Computed values

Within r2SCAN+U, Ra2MnPuO6 (Fm-3m) is found to have a mean Bader charge (Ra) of 1.61 e, a mean Bader charge (Mn) of 1.98 e, a mean Bader charge (Pu) of 2.38 e and a mean Bader charge (O) of -1.26 e.
C26H38N4NiO4 (P-1) was studied in r2SCAN+rVV10, where its mean Bader charge (N) equals -1.16 e, its mean Bader charge (H) equals 0.03 e, its mean Bader charge (Ni) equals 1.26 e, its mean Bader charge (C) equals 0.27 e and its mean Bader charge (O) equals -1.19 e.
Within r²SCAN, AgHg2AsO4 (Pbam) is found to have a mean Bader charge (Ag) of 0.51 e, a mean Bader charge (Hg) of 0.70 e, a mean Bader charge (As) of 2.80 e and a mean Bader charge (O) of -1.18 e.
Within r²SCAN, UPdAs2 (P4/nmm) is found to have a mean Bader charge (U) of 1.65 e, a mean Bader charge (Pd) of -0.29 e and a mean Bader charge (As) of -0.68 e.
Within r²SCAN, SrAu6Zn6 (Immm) is found to have a mean Bader charge (Sr) of 1.41 e, a mean Bader charge (Au) of -0.62 e and a mean Bader charge (Zn) of 0.39 e.
Within r²SCAN, Mg4MnAu5 (P4/mmm) is found to have a mean Bader charge (Mg) of 1.62 e, a mean Bader charge (Mn) of 0.97 e and a mean Bader charge (Au) of -1.49 e.
TiNi5Zn2 (I4/mmm) was studied in r²SCAN, where its mean Bader charge (Ti) equals 1.46 e, its mean Bader charge (Ni) equals -0.37 e and its mean Bader charge (Zn) equals 0.20 e.
Within r²SCAN, rhombohedral Al4C3 is found to have a mean Bader charge (Al) of 2.37 e and a mean Bader charge (C) of -3.16 e.
Ba12Au6Al (Im-3) was studied in r²SCAN, where its mean Bader charge (Ba) equals 0.94 e, its mean Bader charge (Au) equals -1.39 e and its mean Bader charge (Al) equals -2.19 e.
Within r²SCAN, Y2Pt4Ge3Sb (P-4m2) is found to have a mean Bader charge (Y) of 1.82 e, a mean Bader charge (Pt) of -1.16 e, a mean Bader charge (Ge) of 0.20 e and a mean Bader charge (Sb) of 0.39 e.
Within r²SCAN, Mn3CoP4 (Pm) is found to have a mean Bader charge (Mn) of 0.71 e, a mean Bader charge (Co) of 0.22 e and a mean Bader charge (P) of -0.59 e.
Within r²SCAN, Ca3NiGa3 (C2/m) is found to have a mean Bader charge (Ca) of 1.34 e, a mean Bader charge (Ni) of -0.93 e and a mean Bader charge (Ga) of -1.03 e.
AlTaCl8 (Cmcm) was studied in r2SCAN+rVV10, where its mean Bader charge (Al) equals 2.45 e, its mean Bader charge (Ta) equals 2.56 e and its mean Bader charge (Cl) equals -0.63 e.
Within r²SCAN, Sr2PtGa4Ge3 (P-4m2) is found to have a mean Bader charge (Sr) of 1.42 e, a mean Bader charge (Pt) of -1.30 e, a mean Bader charge (Ga) of 0.12 e and a mean Bader charge (Ge) of -0.67 e.
Ag2TiV2Te6 (C2/m) was studied in r2SCAN+rVV10, where its mean Bader charge (Ag) equals 0.29 e, its mean Bader charge (Ti) equals 1.50 e, its mean Bader charge (V) equals 1.13 e and its mean Bader charge (Te) equals -0.72 e.
TaPdAu4 (C2/m) was studied in r²SCAN, where its mean Bader charge (Ta) equals 1.67 e, its mean Bader charge (Pd) equals -0.08 e and its mean Bader charge (Au) equals -0.40 e.
Within r²SCAN, ScCoSi (Pnma) is found to have a mean Bader charge (Sc) of 1.56 e, a mean Bader charge (Co) of -0.86 e and a mean Bader charge (Si) of -0.70 e.
NaLi2TiBr6 (P1) was studied in r2SCAN+U+rVV10, where its mean Bader charge (Na) equals 0.87 e, its mean Bader charge (Li) equals 0.91 e, its mean Bader charge (Ti) equals 1.82 e and its mean Bader charge (Br) equals -0.75 e.
Within r²SCAN, CoNi9Pt2 (P4/mmm) is found to have a mean Bader charge (Co) of 0.24 e, a mean Bader charge (Ni) of 0.13 e and a mean Bader charge (Pt) of -0.69 e.
Within r2SCAN+rVV10, C17H16O5 (P-1) is found to have a mean Bader charge (C) of 0.28 e, a mean Bader charge (H) of 0.06 e and a mean Bader charge (O) of -1.17 e.
Sc2AuSi (Amm2) was studied in r²SCAN, where its mean Bader charge (Sc) equals 1.63 e, its mean Bader charge (Au) equals -1.91 e and its mean Bader charge (Si) equals -1.35 e.
FeRu6Ga5 (Cmmm) was studied in r²SCAN, where its mean Bader charge (Fe) equals 0.61 e, its mean Bader charge (Ru) equals -0.55 e and its mean Bader charge (Ga) equals 0.53 e.
K2PaUS6 (P4/mmm) was studied in r2SCAN+rVV10, where its mean Bader charge (K) equals 0.87 e, its mean Bader charge (Pa) equals 2.34 e, its mean Bader charge (U) equals 2.18 e and its mean Bader charge (S) equals -1.04 e.
RbCeO(AsO4) (C2/c) was studied in r²SCAN, where its mean Bader charge (Rb) equals 0.87 e, its mean Bader charge (Ce) equals 2.45 e, its mean Bader charge (As) equals 2.83 e and its mean Bader charge (O) equals -1.23 e.